RuIn3 in P42/mnm was studied in DFT-PBE, where its net magnetization equals 0.00 μB per atom. TiV2O7 in C2/m was studied in DFT-r2SCAN, where its calculated minimum vertical gap between the valence and conduction bands equals 2.45 eV. Within DFT-r2SCAN, Cs2TlSbF6 in Fm-3m, no. 225 is found to have a crystal density of 5.17 g/cm³, a formation energy ΔEcp relative to the most competing phases of 99 meV/atom and a crystal binding energy relative to isolated atoms of 3.67 eV per atom. Ba2SrTaO6 in P1, no. 1 was studied in DFT-PBEsol, where its formation energy per atom equals -2.85 eV per atom. NaAg3HfTe4 in P-43m, no. 215 was studied in r²SCAN+rVV10, where its V/N equals 31.8 Å³ per atom. Within DFT-r2SCAN, GdCu2I5 in I4/m, no. 87 is found to have a formation energy per atom of -0.85 eV per atom. Within DFT-HSE06, Ra2BaTeO6 in Fm-3m, no. 225 is found to have a net magnetization of 0.00 μB per atom. LiOH·H2O in C2/m was studied in DFT-r2SCAN, where its calculated minimum vertical gap between the valence and conduction bands equals 5.62 eV.